Calculated properties

When ScIrB₄ [Pbam, orthorhombic] is calculated with DFT-r2SCAN, the volume is 9.6 Å³ per atom. We ran DFT-r2SCAN on Pd4PtSb2 [P4/mmm] and found that its volume is 17.6 Å³ per atom. We ran r2SCAN+rVV10 on Tl₃Pm₂TbTe₆ [C2/m, monoclinic] and found that its volume is 35.0 Å³ per atom. We ran DFT-r2SCAN on Rb₂K₃IrO₆ [C2/m, monoclinic] and found that its volume is 17.8 Å³ per atom. We ran r2SCAN+rVV10 on C₁₃H₁₄N₄S [Pc, monoclinic] and found that its volume is 9.5 Å³ per atom. When beta-Ta₂H is calculated with DFT-r2SCAN, the volume is 12.9 Å³ per atom. We ran DFT-r2SCAN on LaCuNb₂O₇Cl [P4/mmm, tetragonal] and found that its volume is 14.6 Å³ per atom. When Tb₃Ni₆Ga₂ [Im3̄m, cubic] is calculated with DFT-r2SCAN, the volume is 15.7 Å³ per atom. When LaTiIr₂Zn [I4̄m2, tetragonal] is calculated with DFT-r2SCAN, the volume is 19.2 Å³ per atom. We ran DFT-r2SCAN on SmYNCl3 [C2/m] and found that its volume is 23.8 Å³ per atom. When YPd₃B [P4mm, tetragonal] is calculated with DFT-r2SCAN, the volume is 15.6 Å³ per atom. We ran DFT-r2SCAN on ScMgPt₂ [Cmmm, orthorhombic] and found that its volume is 16.6 Å³ per atom. When TlReCl4 [P-1] is calculated with r2SCAN+rVV10, the volume is 26.7 Å³ per atom. We ran r2SCAN+rVV10 on Ba₂LaGaS₅ [Cmc2₁, orthorhombic] and found that its volume is 27.2 Å³ per atom. When YAu₁₁In [C2/m, monoclinic] is calculated with DFT-r2SCAN, the volume is 19.4 Å³ per atom. We ran DFT-r2SCAN on YGa₂Al [Cmcm, orthorhombic] and found that its volume is 19.3 Å³ per atom. When LaPd₅P [P4/mmm, tetragonal] is calculated with DFT-r2SCAN, the volume is 17.1 Å³ per atom. When SrNi₄Sb₁₂ [Im3̄, cubic] is calculated with DFT-r2SCAN, the volume is 23.6 Å³ per atom. We ran DFT-r2SCAN on Ca5MgAg4 [P4/mmm] and found that its volume is 26.2 Å³ per atom. When Cu₂ZnIn [P4/mmm, tetragonal] is calculated with DFT-r2SCAN, the volume is 14.5 Å³ per atom. We ran DFT-r2SCAN on MnFe₄Ga [P1̄, triclinic] and found that its volume is 12.5 Å³ per atom. We ran DFT-r2SCAN on TiV2Sb [Ama2] and found that its volume is 15.9 Å³ per atom. When YGaO₃ [C2/c, monoclinic] is calculated with DFT-r2SCAN, the volume is 13.3 Å³ per atom. We ran r2SCAN+rVV10 on Rb2TlNpSe4 [P2/m] and found that its volume is 31.5 Å³ per atom.